Computed values

| Compound | Space group | Case | Functional | Remark | Result |
|---|---|---|---|---|---|
| Cs₃RbSn₄Bi₂Sb₂ | Cm | 1:1 superlattice | r2SCAN | doubtful: the gap is so narrow that the bands may be inverted | electron band mass 0.32 m₀ |
| LaCuAuGaGe | P4̄m2 | 2:2 superlattice | PBEsol | - | cell volume per atom 19 Å³/atom |
| Au₂MnRhS₄ | P2/c | 2:2 superlattice | PBEsol | - | E_f -0.4 eV/atom |
| NiPtSi | P4/nmm | - | r2SCAN | - | optical reflectivity at a wavelength of 589 nm 50.76 %; refractive index at a wavelength of 589 nm 3.294; k at 589 nm 2.885; refractive index at a wavelength of 193 nm 1.884; k at 193 nm 1.951 |